Computed values

Q: What does PBEsol on r²SCAN+rVV10 geometries give for a free-standing (001) film of 6 cation layers cut from antipolar orthorhombic (Pbca) ZrO2 (indexed on a 10.1 × 5.3 × 5.1 Å cell, bare, doped with 1 Si for Zr per 53 Å² cell, dopants in the second cation layer) (remark: the same calculation in r2SCAN+rVV10 missed its lab check)?
A: The segregation energy relative to the film center (negative = favorable) is -1.359 eV per Si.

Q: What does r²SCAN+rVV10 give for an unsupported 6-cation-layer Hf0.5Zr0.5O2 (-111) slab cleaved from the monoclinic P21/c phase (Hf and Zr in alternate planes, 2×1 cell, bare, doped with 1 Si for Hf per 88 Å² cell, dopants in the second cation layer) (remark: this method missed its lab check)?
A: The segregation energy relative to the film center (negative = favorable) is -0.049 eV per Si.